Simulation summary

compound  symmetry  theory  result
AgCaO8S2  P-1  r²SCAN  Neel temperature 14 K; mean field temperature 97 K; Curie Weiss temperature -97 K; magnon bandwidth 50 meV; fastest magnon speed 39 km/s
F6HgPdRb2  Fm-3m  r²SCAN  Neel temperature 60 K; mean field temperature 140 K; Curie Weiss temperature -357 K; magnon bandwidth 67 meV; fastest magnon speed 45 km/s; slowest magnon speed 12 km/s
AgFeOSe  P4/nmm  r²SCAN  Neel temperature 396 K; mean field temperature 919 K; Curie Weiss temperature -813 K; magnon bandwidth 110 meV; fastest magnon speed 42 km/s
Ba2O5Re  Pnma  r²SCAN  Neel temperature 38 K; mean field temperature 226 K; Curie Weiss temperature -218 K; magnon bandwidth 169 meV; fastest magnon speed 72 km/s; slowest magnon speed 12 km/s